Calculated properties

r2SCAN meta-GGA gives one impact of a neutral 25 eV Ar atom on O/Mo(110) (2×1), θ = 0.5 ML, threefold-hollow adsorption (incident along the normal, on a line that passes 0.97 Å from Mo 0.1 Å below the top and 1.70 Å from Mo at the top, slab at 0 K, at the moment of the greatest force on the projectile) (remark: not checked against measurements; one trajectory, not a mean) a potential energy relative to the slab at rest and the projectile at infinity of 15.11 eV. r2SCAN+rVV10 on r2SCAN geometries predicts that one impact of a neutral 25 eV C atom on clean Si(100)-p(2×2) with buckled dimers (normal impact on a slab at 0 K, aimed 0.1 Å away from the topmost Si, with a top Si atom 0.10 Å off the incident axis and another Si, 1.4 Å deep, 1.82 Å off it, taken when the force acting on the projectile is strongest) (remark: not checked against measurements; one trajectory, not a mean) has a potential energy relative to the slab at rest and the projectile at infinity of 17.06 eV. r2SCAN+rVV10 on r2SCAN geometries gives one impact of a neutral 50 eV Ar atom on α-cristobalite SiO2(101) with 4.9 single silanols per nm² (incident along the normal, on a line that passes 0.60 Å from H 0.1 Å above the top and 1.31 Å from O 0.3 Å below the top, slab at 0 K, at the moment of the greatest force on the projectile) (remark: not checked against measurements; one trajectory, not a mean) a potential energy relative to the slab at rest and the projectile at infinity of 26.82 eV. PBEsol on r2SCAN geometries gives one impact of a neutral 15 eV Ar atom on rearranged form of amorphous Al2O3 with F (incident along the normal, aimed at a point 0.1 Å from the middle of the widest gap between the top atoms, on a line that passes 0.39 Å from Al 1.4 Å below the top and 1.55 Å from O 0.9 Å below the top, slab at 0 K, at the moment of the greatest force on the projectile) (remark: not checked against measurements; one trajectory, not a mean; a learned potential made the glass) a potential energy relative to the slab at rest and the projectile at infinity of 8.79 eV. r2SCAN meta-GGA gives one impact of a neutral 15 eV Ar atom on clean MgO(100) (incident along the normal, aimed at a point 0.1 Å from the highest Mg atom, on a line that passes 0.10 Å from Mg at the top and 0.09 Å from O 2.1 Å below the top, slab at 0 K, at the moment of the greatest force on the projectile) (remark: not checked against measurements; one trajectory, not a mean) a potential energy relative to the slab at rest and the projectile at infinity of 7.40 eV.